With r2SCAN+rVV10, we obtain for polar orthorhombic (Pca21) ZrO2 with Ga on 6.25% of the cation sites and Nb on 6.25% of the cation sites (stress-free, one quasi-random Zr28Ga2Nb2O64 cell, uniform polarization reversal with oxygen crossing the cation planes, through Pbcm) (remark: this method missed its lab check; real films switch at far lower fields) an Ec,int from the path's maximum slope, forward direction of 12.6 MV/cm and a backward-switching intrinsic Ec, from the steepest gradient of the energy–polarization path of 11.9 MV/cm.
Calculations on polar o-ZrO2 with 6.25% of the cations replaced by Yb and 1.56% of the O sites left vacant as compensation (0 GPa, one Zr30Yb2O63 quasirandom supercell, spatially uniform +P to −P switching, tetragonal pathway) with LDA (remark: the same calculation in r2SCAN+rVV10 missed its lab check; real films switch at far lower fields) yield an Ec,int from the path's maximum slope, forward direction of 8.7 MV/cm and a backward-switching intrinsic Ec, from the steepest gradient of the energy–polarization path of 8.3 MV/cm.
Calculations on polar orthorhombic (Pca21) ZrO2 with Y on 6.25% of the cation sites, Si on 3.12% of the cation sites and compensating vacancies on 1.56% of the O sites (stress-free, one quasi-random Zr29Y2SiO63 cell, uniform polarization reversal with oxygen crossing the cation planes, through Pbcm) with r2SCAN+rVV10 (remark: this method missed its lab check; real films switch at far lower fields) yield an Ec,int from the path's maximum slope, forward direction of 16.5 MV/cm and a backward-switching intrinsic Ec, from the steepest gradient of the energy–polarization path of 17.6 MV/cm.
With LDA, we obtain for polar o-Hf0.5Zr0.5O2 with 6.25% of the cations replaced by Al and 1.56% of the O sites left vacant as compensation ((001) thin film, in-plane biaxial strain -1%, one Hf15Zr15Al2O63 quasirandom supercell, homogeneous ferroelectric switching along the Pbcm path in which O²⁻ penetrates the cation planes) (remark: the same calculation in r2SCAN+rVV10 missed its lab check; real films switch at far lower fields) an Ec,int from the path's maximum slope, forward direction of 18.3 MV/cm and a backward-switching intrinsic Ec, from the steepest gradient of the energy–polarization path of 15.2 MV/cm.
Calculations on polar o-ZrO2 with 6.25% of the cations replaced by Gd and 1.56% of the O sites left vacant as compensation ((001) film, +3% biaxial strain, Zr30Gd2O63 SQS cell, homogeneous polarization switching with polar and spacer layers interchanged) with r2SCAN+rVV10 (remark: this method missed its lab check; the path passes a structure below both polar states; real films switch at far lower fields) yield an Ec,int from the path's maximum slope, forward direction of 20.1 MV/cm and a backward-switching intrinsic Ec, from the steepest gradient of the energy–polarization path of 31.7 MV/cm.
Calculations on polar o-Hf0.5Zr0.5O2 with 6.25% of the cations replaced by Ca and 3.12% of the O sites left vacant as compensation (0 GPa, one Hf15Zr15Ca2O62 quasirandom supercell, spatially uniform +P to −P switching, tetragonal pathway) with r2SCAN (remark: the same calculation in r2SCAN+rVV10 missed its lab check; the tetragonal structure is distorted; real films switch at far lower fields) yield an Ec,int from the path's maximum slope, forward direction of 11.5 MV/cm and a backward-switching intrinsic Ec, from the steepest gradient of the energy–polarization path of 8.0 MV/cm.
Calculations on polar o-Hf0.5Zr0.5O2 with 6.25% of the cations replaced by Zn and 3.12% of the O sites left vacant as compensation (σ = 0, one Hf15Zr15Zn2O62 SQS supercell, coherent polarization reversal with polar/spacer layer exchange) with r2SCAN (remark: the same calculation in r2SCAN+rVV10 missed its lab check; real films switch at far lower fields) yield an Ec,int from the path's maximum slope, forward direction of 9.8 MV/cm and a backward-switching intrinsic Ec, from the steepest gradient of the energy–polarization path of 4.7 MV/cm.
With PBEsol, we obtain for Gd- and Ta-codoped o-ZrO2 (Pca2₁), Gd at 12.5% and Ta at 12.5% of the cation sublattice (0 GPa, one Zr24Gd4Ta4O64 quasirandom supercell, spatially uniform +P to −P switching, tetragonal pathway) (remark: the same calculation in r2SCAN+rVV10 missed its lab check; real films switch at far lower fields) an Ec,int from the path's maximum slope, forward direction of 7.5 MV/cm and a backward-switching intrinsic Ec, from the steepest gradient of the energy–polarization path of 8.6 MV/cm.
Calculations on Hf0.5Zr0.5O2 in the polar orthorhombic Pca2_1 phase ((001) film, -2% biaxial strain, Hf16Zr16O64 SQS cell, homogeneous polarization switching with polar and spacer layers interchanged) with r2SCAN (remark: the same calculation in r2SCAN+rVV10 missed its lab check; real films switch at far lower fields) yield an Ec,int from the path's maximum slope, forward direction of 15.8 MV/cm and a backward-switching intrinsic Ec, from the steepest gradient of the energy–polarization path of 15.8 MV/cm.
With r2SCAN+rVV10, we obtain for w-AlN with 33.3% Sc on the cation sublattice, ordered as complete columns parallel to c (free of stress, Al32Sc16N48 per cell, coherent 180° polarization switching through the hexagonal layered form) (remark: this method missed its lab check; real films switch at far lower fields) an Ec,int from the path's maximum slope, forward direction of 16.4 MV/cm and a backward-switching intrinsic Ec, from the steepest gradient of the energy–polarization path of 16.4 MV/cm.
With PBEsol, we obtain for titanium-doped ZrO2 in the polar Pca2_1 phase, Ti on 18.8% of cation sites (zero stress, single Zr26Ti6O64 SQS, homogeneous polarization switching via Pbcm, O ions crossing the cation planes) (remark: the same calculation in r2SCAN+rVV10 missed its lab check; real films switch at far lower fields) an Ec,int from the path's maximum slope, forward direction of 11.5 MV/cm and a backward-switching intrinsic Ec, from the steepest gradient of the energy–polarization path of 11.6 MV/cm.
Calculations on polar o-Hf0.5Zr0.5O2 with 6.25% of the cations replaced by Y and 1.56% of the O sites left vacant as compensation ((001) thin film, in-plane biaxial strain -3%, one Hf15Zr15Y2O63 quasirandom supercell, homogeneous ferroelectric switching along the Pbcm path in which O²⁻ penetrates the cation planes) with LDA (remark: the same calculation in r2SCAN+rVV10 missed its lab check; real films switch at far lower fields) yield an Ec,int from the path's maximum slope, forward direction of 19.4 MV/cm and a backward-switching intrinsic Ec, from the steepest gradient of the energy–polarization path of 17.4 MV/cm.
With PBEsol, we obtain for polar orthorhombic (Pca21) ZrO2 with Ge on 6.25% of the cation sites ((001) film at +2% biaxial strain, one quasi-random Zr30Ge2O64 cell, uniform polarization reversal with oxygen crossing the cation planes, through Pbcm) (remark: the same calculation in r2SCAN+rVV10 missed its lab check; real films switch at far lower fields) an Ec,int from the path's maximum slope, forward direction of 18.5 MV/cm and a backward-switching intrinsic Ec, from the steepest gradient of the energy–polarization path of 18.7 MV/cm.
With LDA, we obtain for polar o-Hf0.5Zr0.5O2 with 6.25% of the cations replaced by La and 1.56% of the O sites left vacant as compensation ((111) film, +1% biaxial strain, Hf15Zr15La2O63 SQS cell, homogeneous polarization switching with polar and spacer layers interchanged) (remark: the same calculation in r2SCAN+rVV10 missed its lab check; real films switch at far lower fields) an Ec,int from the path's maximum slope, forward direction of 9.6 MV/cm and a backward-switching intrinsic Ec, from the steepest gradient of the energy–polarization path of 3.9 MV/cm.
Calculations on HfO2 in the polar orthorhombic Pca2_1 phase ((111) film, -2% biaxial strain, homogeneous switching via the tetragonal phase) with r2SCAN+rVV10 (remark: this method missed its lab check; real films switch at far lower fields) yield an Ec,int from the path's maximum slope, forward direction of 15.7 MV/cm and a backward-switching intrinsic Ec, from the steepest gradient of the energy–polarization path of 15.7 MV/cm.
With r2SCAN, we obtain for Y- and Ta-codoped o-Hf0.5Zr0.5O2 (Pca2₁), Y at 6.25% and Ta at 6.25% of the cation sublattice (zero stress, single Hf14Zr14Y2Ta2O64 SQS, homogeneous polarization switching via Pbcm, O ions crossing the cation planes) (remark: the same calculation in r2SCAN+rVV10 missed its lab check; real films switch at far lower fields) an Ec,int from the path's maximum slope, forward direction of 16.9 MV/cm and a backward-switching intrinsic Ec, from the steepest gradient of the energy–polarization path of 16.8 MV/cm.
With PBEsol, we obtain for Pca21-phase HfO2 with Si on 6.25% of cation sites, the Si dopants taking adjacent cation planes normal to the polar phase's c axis in succession (homogeneous switching via polar/spacer layer exchange, stress-free Hf30Si2O64 cell) (remark: the same calculation in r2SCAN+rVV10 missed its lab check; another path to the same state is lower; real films switch at far lower fields) an Ec,int from the path's maximum slope, forward direction of 13.1 MV/cm and a backward-switching intrinsic Ec, from the steepest gradient of the energy–polarization path of 13.4 MV/cm.
Calculations on gadolinium-doped wurtzite Al0.67Sc0.33N (8.33% of cation sites) (stress-free, one Al28Sc16Gd4N48 SQS, homogeneous ferroelectric reversal along the path through the layered-hexagonal nonpolar reference) with r2SCAN+rVV10 (remark: this method missed its lab check; real films switch at far lower fields) yield an Ec,int from the path's maximum slope, forward direction of 13.9 MV/cm and a backward-switching intrinsic Ec, from the steepest gradient of the energy–polarization path of 14.1 MV/cm.
Calculations on polar o-HfO2 with 3.12% of the cations replaced by Ca and 1.56% of the O sites left vacant as compensation (0 GPa, one Hf31CaO63 quasirandom supercell, spatially uniform +P to −P switching, tetragonal pathway) with LDA (remark: the same calculation in r2SCAN+rVV10 missed its lab check; real films switch at far lower fields) yield an Ec,int from the path's maximum slope, forward direction of 13.8 MV/cm and a backward-switching intrinsic Ec, from the steepest gradient of the energy–polarization path of 12.3 MV/cm.
With PBEsol, we obtain for yttrium-doped wurtzite AlN (16.7% of cation sites) (biaxially strained (+2%) (0001) film, single Al40Y8N48 SQS, coherent polarization reversal through the layered hexagonal phase) (remark: the same calculation in r2SCAN+rVV10 missed its lab check; real films switch at far lower fields) an Ec,int from the path's maximum slope, forward direction of 22.4 MV/cm and a backward-switching intrinsic Ec, from the steepest gradient of the energy–polarization path of 22.4 MV/cm.
With r2SCAN+rVV10, we obtain for wurtzite AlN with Zn on 16.7% of the cation sites and Hf on 16.7% of the cation sites (stress-free, one quasi-random Al32Zn8Hf8N48 cell, uniform polarization reversal through the layered hexagonal structure) (remark: this method missed its lab check; real films switch at far lower fields) an Ec,int from the path's maximum slope, forward direction of 20.3 MV/cm and a backward-switching intrinsic Ec, from the steepest gradient of the energy–polarization path of 20.0 MV/cm.
Calculations on Al- and Nb-codoped o-HfO2 (Pca2₁), Al at 6.25% and Nb at 6.25% of the cation sublattice (0 GPa, one Hf28Al2Nb2O64 quasirandom supercell, spatially uniform +P to −P switching, tetragonal pathway) with r2SCAN (remark: the same calculation in r2SCAN+rVV10 missed its lab check; the tetragonal structure is distorted; real films switch at far lower fields) yield an Ec,int from the path's maximum slope, forward direction of 9.9 MV/cm and a backward-switching intrinsic Ec, from the steepest gradient of the energy–polarization path of 10.5 MV/cm.
With PBEsol, we obtain for polar orthorhombic (Pca21) Hf0.5Zr0.5O2 with Y on 6.25% of the cation sites, compensating vacancies on 1.56% of the O sites and uncompensated vacancies on 3.12% of the O sites (stress-free, one quasi-random Hf15Zr15Y2O61 cell, uniform polarization reversal with oxygen crossing the cation planes, through Pbcm) (remark: the same calculation in r2SCAN+rVV10 missed its lab check; real films switch at far lower fields) an Ec,int from the path's maximum slope, forward direction of 15.8 MV/cm and a backward-switching intrinsic Ec, from the steepest gradient of the energy–polarization path of 14.6 MV/cm.
With r2SCAN, we obtain for cerium-doped HfO2 in the polar Pca2_1 phase, Ce on 18.8% of cation sites (zero stress, single Hf26Ce6O64 SQS, homogeneous polarization switching via Pbcm, O ions crossing the cation planes) (remark: the same calculation in r2SCAN+rVV10 missed its lab check; real films switch at far lower fields) an Ec,int from the path's maximum slope, forward direction of 16.2 MV/cm and a backward-switching intrinsic Ec, from the steepest gradient of the energy–polarization path of 15.5 MV/cm.
With r2SCAN+rVV10, we obtain for cerium-doped ZrO2 in the polar Pca2_1 phase, Ce on 6.25% of cation sites ((001) film, 0% biaxial strain, Zr30Ce2O64 SQS cell, homogeneous polarization switching via the tetragonal phase) (remark: this method missed its lab check; real films switch at far lower fields) an Ec,int from the path's maximum slope, forward direction of 8.8 MV/cm and a backward-switching intrinsic Ec, from the steepest gradient of the energy–polarization path of 8.5 MV/cm.
Calculations on Al,Ge-codoped polar orthorhombic (Pca2_1) Hf0.5Zr0.5O2 with Al on 6.25% and Ge on 3.12% of the cation sites and compensating vacancies on 1.56% of the O sites (zero stress, single Zr15Hf14Al2GeO63 SQS, homogeneous polarization switching via Pbcm, O ions crossing the cation planes) with PBEsol (remark: the same calculation in r2SCAN+rVV10 missed its lab check; real films switch at far lower fields) yield an Ec,int from the path's maximum slope, forward direction of 18.2 MV/cm and a backward-switching intrinsic Ec, from the steepest gradient of the energy–polarization path of 16.0 MV/cm.
With r2SCAN+rVV10, we obtain for germanium-doped Hf0.5Zr0.5O2 in the polar Pca2_1 phase, Ge on 6.25% of cation sites ((001) thin film, in-plane biaxial strain -2%, one Hf15Zr15Ge2O64 quasirandom supercell, homogeneous ferroelectric switching along the Pbcm path in which O²⁻ penetrates the cation planes) (remark: this method missed its lab check; real films switch at far lower fields) an Ec,int from the path's maximum slope, forward direction of 14.0 MV/cm and a backward-switching intrinsic Ec, from the steepest gradient of the energy–polarization path of 14.6 MV/cm.
Calculations on polar orthorhombic (Pca2_1) ZrO2, Al on 6.25% of cation sites, compensating O vacancies on 1.56% of O sites, uncompensated O vacancies on 1.56% of O sites (zero stress, single Zr30Al2O62 SQS, homogeneous polarization switching via Pbcm, O ions crossing the cation planes) with PBEsol (remark: the same calculation in r2SCAN+rVV10 missed its lab check; real films switch at far lower fields) yield an Ec,int from the path's maximum slope, forward direction of 15.4 MV/cm and a backward-switching intrinsic Ec, from the steepest gradient of the energy–polarization path of 12.8 MV/cm.
With r2SCAN, we obtain for polar o-ZrO2 with 6.25% of the cations replaced by Bi and 1.56% of the O sites left vacant as compensation (0 GPa, one Zr30Bi2O63 quasirandom supercell, spatially uniform +P to −P switching, tetragonal pathway) (remark: the same calculation in r2SCAN+rVV10 missed its lab check; real films switch at far lower fields) an Ec,int from the path's maximum slope, forward direction of 9.5 MV/cm and a backward-switching intrinsic Ec, from the steepest gradient of the energy–polarization path of 4.3 MV/cm.
Calculations on wurtzite Zn0.67Mg0.33O with Ge on 2.08% of the cation sites and compensating vacancies on 2.08% of the cation sites (stress-free, one quasi-random Zn30Mg16GeO48 cell, uniform polarization reversal through the layered hexagonal structure) with r2SCAN (remark: the same calculation in r2SCAN+rVV10 missed its lab check; real films switch at far lower fields) yield an Ec,int from the path's maximum slope, forward direction of 11.9 MV/cm and a backward-switching intrinsic Ec, from the steepest gradient of the energy–polarization path of 9.2 MV/cm.
Calculations on (Ca, Ti)-codoped w-AlN with Ca on 12.5% and Ti on 12.5% of cation sites (stress-free, one Al36Ca6Ti6N48 SQS, homogeneous ferroelectric reversal along the path through the layered-hexagonal nonpolar reference) with PBEsol (remark: the same calculation in r2SCAN+rVV10 missed its lab check; real films switch at far lower fields) yield an Ec,int from the path's maximum slope, forward direction of 18.4 MV/cm and a backward-switching intrinsic Ec, from the steepest gradient of the energy–polarization path of 16.5 MV/cm.
Calculations on wurtzite AlN with O on 12.5% of the anion sites and compensating vacancies on 4.17% of the cation sites (stress-free, Al46N42O6 cell, uniform polarization reversal through the layered hexagonal structure) with r2SCAN+rVV10 (remark: this method missed its lab check; real films switch at far lower fields) yield an Ec,int from the path's maximum slope, forward direction of 29.2 MV/cm and a backward-switching intrinsic Ec, from the steepest gradient of the energy–polarization path of 29.2 MV/cm.